Task: estimate the r²SCAN result for an H atom (neighbours Zn at 1.61 Å (which has 4 O), In at 1.98 Å (4 O); nearest O at 2.42 and 2.44 Å) with the most spin in its sphere at interstitial H (charge 0; as H on metal; nearest metals Zn at 1.6 Å, In at 2.0 Å, Zn at 2.5 Å, Zn at 2.7 Å and Ga at 3.0 Å) in amorphous InGaZnO4 (remark: a learned potential made the glass; the structure isn't a minimum in HSE06; this form is never the stable one in HSE06).
Answer: one-third of the trace of the ¹H hyperfine tensor 487 MHz, smallest-magnitude eigenvalue of the ¹H hyperfine matrix 486 MHz, ¹H hyperfine interaction along the principal axis of second-strongest coupling 486 MHz and ¹H hyperfine interaction along the principal axis of strongest coupling 489 MHz